Computed values

## amorphous-phase InGaZnO₄, O atom (bonded to 2 In, 1 Ga and 1 Zn; 3.12 Å from the defect) at an O vacancy (charge 0; the missing O was bonded to 1 In, 1 Ga and 1 Zn; nearest metals Ga at 1.7 Å, Zn at 1.8 Å, In at 2.4 Å, Zn at 3.2 Å and In at 3.4 Å)
r2SCAN results
remark: such values missed their lab check; a learned potential made the glass
¹⁷O NMR quadrupolar coupling parameter C_Q: -2.77 MHz
asymmetry parameter of the nuclear quadrupole interaction: 0.21